Calculated properties

Q: What does HSE06 give for the Bi_C defect in 3C-SiC (remark: a charge may not be stable; a further charge may be stable; this method missed its lab check)?
A: The highest thermodynamically stable charge state is 2 e.

Q: What does rev-vdW-DF2//r2SCAN+rVV10 give for the reaction O-H* + O-GaMe2* → (O)2GaMe* + CH4 (later ligand exchange; following O-H* + GaMe3 → O-GaMe2* + CH4; the grafted Ga is bonded to one O and one OH of the surface) on hydroxylated rutile SnO₂(110) with 4.7 terminal OH and 4.7 bridging OH per nm² (surface supercell of 1.29 nm²) (remark: not checked against measurements; other bonds change too; sensitive to the slab's thickness)?
A: The net reaction energy to the desorbed, separated products is 0.52 eV, the pre-desorption reaction energy (to adsorbed products) is 0.60 eV and the energy required to desorb the gaseous product is -0.08 eV.